| formula | system | functional | remark | result |
|---|---|---|---|---|
| freestanding (001)-oriented ZrO2 thin film 6 cation layers thick, cut from the ferroelectric orthorhombic Pca2_1 phase | polar c axis, 1×2 supercell, 3 F⁻ adsorbed on the positive surface and as many O replaced by F on the negative surface per 53 Å² cell | one-shot HSE06 on r2SCAN+rVV10 orbitals and geometries | not checked against measurements; the k-mesh can miss a band edge | bulk-referenced electron affinity (positive polarization face) 2.66 eV; bulk-referenced electron affinity (negative polarization face) 2.96 eV |
| SiO2(101) (α-cristobalite, OSiMe3: 2.4 nm⁻², OH: 2.4 nm⁻²) | F atom (bonded to C of the surface) of reacted ClF3 (split into CH3Cl (with CH3 from the slab, with no bond to the surface), CH3F (with CH3 from the slab, with no bond to the surface) and 2 × F (on Si)), surface concentration Γ = 0.61 nm⁻² | r2SCAN ΔSCF on r2SCAN+rVV10 geometries | not checked against measurements; one of several forms of this termination; other products may be lower | F 1s XPS chemical shift from gas-phase ClF3 (reference averaged over its chemically distinct F atoms bonded to Cl) -1.57 eV; initial-state part of the F 1s shift (relative to F bonded to Cl in gaseous ClF3, the mean over its unlike such atoms) -2.03 eV; final-state (screening) part of the F 1s shift (relative to F bonded to Cl in gaseous ClF3, the mean over its unlike such atoms) 0.46 eV |